{"compound": "SrGa2Si2", "space_group": "I4/mmm", "method": "r2SCAN meta-GGA", "400–700 nm absorption cross section per volume of a sphere in water in the small-particle limit [μm²/μm³]": 10, "700–1350 nm absorption cross section per volume of a sphere in water in the small-particle limit [μm²/μm³]": 3.7}
{"compound": "CuAg2Au5", "space_group": "I4/mmm", "method": "r2SCAN meta-GGA", "modulus of rigidity (G) [GPa]": 28.0, "E [GPa]": 78.8, "Poisson's ratio": 0.41, "theoretical density [g/cm^3]": 15.7, "B [GPa]": 140, "universal anisotropic index": 0.89}
{"compound": "MnUSe3", "space_group": "Cmcm", "method": "r2SCAN meta-GGA", "compression modulus [GPa]": 72}
{"compound": "Sn3Te2S", "space_group": "Immm", "method": "r2SCAN+rVV10", "orbital-resolved DOS at EF for Sn 5s (eV⁻¹ per Sn atom)": 0.003, "orbital-resolved DOS at EF for Sn 5p (eV⁻¹ per Sn atom)": 0.018, "orbital-resolved DOS at EF for Te 5s (eV⁻¹ per Te atom)": 0.003, "orbital-resolved DOS at EF for Te 5p (eV⁻¹ per Te atom)": 0.006, "orbital-resolved DOS at EF for S 3p (eV⁻¹ per S atom)": 0.004}
{"compound": "C10H13N5O4", "space_group": "P2_1", "method": "r2SCAN+rVV10", "occupation n_2p per C atom": 2.4, "mean energy of the filled carbon 2p states measured from the valence band edge [eV]": -5.94, "occupation n_1s per H atom": 0.6, "mean energy of the filled hydrogen 1s states measured from the valence band edge [eV]": -6.27, "occupation n_2p per O atom": 4.7, "mean energy of the filled oxygen 2p states measured from the valence band edge [eV]": -4.20}
{"compound": "bcc Cu", "method": "r2SCAN meta-GGA", "remark": "elastically unstable", "theoretical density [g/cm^3]": 9.19, "measured": "Cu (phase not stated): density 8.95 g/cm³ (4.2 K, OFHC)"}
{"compound": "RbCeTeSe", "space_group": "R3m", "method": "r2SCAN+rVV10", "computed band gap Eg [eV]": 1.0}
{"compound": "Mg2Ir6B", "space_group": "Fm-3m", "method": "r2SCAN meta-GGA", "volume [Å³ per atom]": 14}
{"compound": "Fe2Ni5Pt4", "space_group": "C2/m", "method": "r2SCAN meta-GGA", "mean Bader charge on iron atoms [e]": 0.73, "mean Bader charge on nickel atoms [e]": 0.15, "mean Bader charge on platinum atoms [e]": -0.56}
{"compound": "La4AsTe2Se", "space_group": "P2/m", "method": "r2SCAN+rVV10", "orbital-resolved DOS at EF for La 5d (eV⁻¹ per La atom)": 0.69, "orbital-resolved DOS at EF for La 4f (eV⁻¹ per La atom)": 0.14, "orbital-resolved DOS at EF for As 4s (eV⁻¹ per As atom)": 0.003, "orbital-resolved DOS at EF for As 4p (eV⁻¹ per As atom)": 0.057, "orbital-resolved DOS at EF for Te 5s (eV⁻¹ per Te atom)": 0.002, "orbital-resolved DOS at EF for Te 5p (eV⁻¹ per Te atom)": 0.069}
{"compound": "Y4Ir3Pd", "space_group": "P4/mmm", "method": "r2SCAN meta-GGA", "resistivity–mean free path product along the worst axis [×10⁻¹⁶ Ω m²]": 17.1, "degree of spin polarization of the current [%]": 31}
{"compound": "CaSn(SO4)3", "space_group": "R3c", "method": "r2SCAN meta-GGA", "ΔHf [eV per atom]": -1.8}